First-principles data

ScAl (Pm-3m), substitutional Ta impurity at the Al site by optB86b-vdW on r²SCAN geometries (remark: not checked against measurements) → solution energy (against bulk Ta and bulk Al) 0.64 eV
zirconium boride (P6/mmm), substitutional La impurity at the Zr site, rich limits from the elemental reference phases or the onset of spontaneous vacancy formation, neglecting secondary compound phases by RPBE on r²SCAN geometries (remark: not checked against measurements; may not be converged with the cell's size) → solution energy (Zr-rich, La from bulk La) 4.06 eV, solution energy (B-rich, La from bulk La) 1.07 eV
glassy TiSi2O6, one Ne atom, at the minimum-energy site of one simulation cell, centre 2.91 Å from the closest atom of the guest-free glass, closest contact Ne···O = 3.11 Å by r²SCAN+rVV10 (remark: not checked against measurements; a learned potential made the glass; bonds of the glass change; counted from a lower form of the glass) → solution energy (from the free gas, negative if bound) -0.18 eV, zero-point correction to the solution energy 0.01 eV
titanium disilicide (Cmcm), substitutional Ni impurity at the Si site, most stable of the symmetry-inequivalent sites by PBEsol on r²SCAN geometries (remark: not checked against measurements) → solution energy (against bulk Ni and bulk Si) -0.48 eV